Calculated properties

TaCo [R-3m]
functional: vdW-DF-C09
remark: doubtful: it includes the strain energy of another functional's geometry
total energy with respect to the Pnma structure: 477.3 meV/atom

Ca2TiSnPN3 [Pm], +2.4% biaxial strain in the (001) plane
functional: PBEsol
mean atomic volume: 15.0 Å3/atom